DFT results

With r2SCAN on r2SCAN+rVV10 geometries, we obtain for a surface Rh atom (bonded to H and 9 Rh; level with the adsorbate-free surface's top heavy atom; one of 3 alike) beside the adsorbed product of the step Et* → CH2=CH2* + H* (earlier: Et is adsorbed alone) on bare Rh(111) (coverage 1.01 per nm²) (remark: the product may have lower forms) a Bader charge of Rh (ground state) of 0.01 e and a Bader charge of Rh (with the core hole, counting its charge) of -0.11 e.